{"compound": "Bi4As3Te", "space_group": "Pm, monoclinic", "method": "r2SCAN+rVV10", "formation energy [eV/atom]": -0.02}
{"compound": "double perovskite Ca2NiWO6", "method": "r2SCAN+U", "shear modulus [GPa]": 79, "Young's modulus [GPa]": 204}
{"compound": "Ti3Nb2B6", "space_group": "Cmmm, orthorhombic", "method": "GGA-PBEsol", "volume [Å³/atom]": 10.1}
{"compound": "AgCdInS3", "space_group": "I-42d, tetragonal", "system": "carriers: holes", "method": "HSE06 with spin-orbit coupling where it matters, averaged at 300 K, over all directions", "mean hole mass in HSE06 [mₑ]": 0.92}
{"compound": "β-TeO2", "method": "r2SCAN+D4", "density [g/cm³]": 5.73, "energy above competing phases [meV/atom]": -59, "experiment": "density = 5.9 g/cm³ (tellurite, specific gravity of mineral)"}
{"compound": "Sc3Mg3Pd2", "space_group": "P-62m, hexagonal", "method": "r²SCAN", "shear modulus [GPa]": 21, "Young's modulus [GPa]": 59}
{"compound": "Li4F3", "space_group": "P4/nmm, tetragonal", "method": "HSE", "calculated band gap [eV]": 0.00}
{"compound": "CuGe12Si16Sb3", "space_group": "P1, triclinic", "method": "the study of doping limits (r2SCAN, against HSE06's band edges)", "n-type doping limit below the conduction-band bottom [eV]": 0.84, "p-type doping limit above the valence-band top [eV]": 0.02}
{"compound": "Na6UMo4O18(100) slab", "space_group": "P-1, triclinic", "method": "r²SCAN", "remark": "perhaps lowered by a distortion", "surface energy [J/m2]": 0.39}
{"compound": "stannite Cu2ZnSnSe4", "method": "r2SCAN+rVV10", "net magnetic moment [μB/atom]": 0.00}
{"compound": "CaPtGa4", "space_group": "Cmcm, orthorhombic", "method": "r2SCAN+rVV10", "bulk modulus [GPa]": 85}
{"compound": "Ti5AlPb2", "space_group": "I4/mcm, tetragonal", "method": "r²SCAN", "remark": "the magnetic order is undecided", "largest atomic moment [μB]": 0.66, "magnetisation [T]": 0.00, "size of the spin polarisation at Fermi level [%]": 0.00, "lead of parallel spins over the best other order [meV per magnetic atom]": -4}